| Formula | Method | Remark | Reaction energy with each species adsorbed separately [eV] |
|---|---|---|---|
| Mo(NH2)Br4* dissociation to MoBr4* + NH2* on β-Mo2N(001) (Mo/N termination) | rev-vdW-DF2 | this method puts whole depositions too far uphill | -0.35 |